DFT results

r²SCAN run on NiAlSn (F-43m) finished: plasma frequency = 7.22 eV, rms electron group velocity at E_F = 10.2 ×10⁵ m/s, ρλ = 9.86 ×10⁻¹⁶ Ω m²
r2SCAN+U+rVV10 run on monoclinic Ni(NH₃)₂C₂O₄ (C2/c, monoclinic) finished: CBM effective mass = 4.50 m0
r²SCAN run on triclinic TlGeTaS₅ (P1̄, triclinic) finished: NN Ge–S separation = 2.19 Å, NN Ta–S separation = 2.31 Å, NN Tl–S separation = 3.15 Å
r2SCAN+rVV10 run on Ge3AsTe6 (P21/m) finished: Ge 4s partial density of states at the Fermi level per eV per Ge atom = 0.13, Ge 4p partial density of states at the Fermi level per eV per Ge atom = 0.087, As 4s partial density of states at the Fermi level per eV per As atom = 0.016, As 4p partial density of states at the Fermi level per eV per As atom = 0.11, Te 5s partial density of states at the Fermi level per eV per Te atom = 0.012, Te 5p partial density of states at the Fermi level per eV per Te atom = 0.32